| Formula | System | Theory | Remark | Log10 of the forward rate constant in s⁻¹ (200 °C) | Log10 of the forward rate constant in s⁻¹ (300 °C) | Log10 of the forward rate constant in s⁻¹ (400 °C) | Log10 of the reaction probability per collision from the gas (300 °C, if the layer doesn't block it) |
|---|---|---|---|---|---|---|---|
| the reaction Ru(EtCp)(dmpd)* → Ru(cyclo[C(CH2CH3)CCHCHCH])(dmpd)* + H* on Ru(10-15) precovered with 5.9 O per nm² | 1.69 nm² cell, dmpd: 2,4-dimethylpentadienyl | harmonic transition-state theory on r2SCAN+rVV10//rev-vdW-DF2 | the same calculation in rev-vdW-DF2 missed its lab check on clean surfaces' barriers; the layer rearranges into a higher form than its reference, and a lower one may exist; the search may have missed a lower arrangement of the layer; may be too fast, as any rise to the separated fragments isn't counted | 3.7 | 5.3 | 6.5 | 0.0 |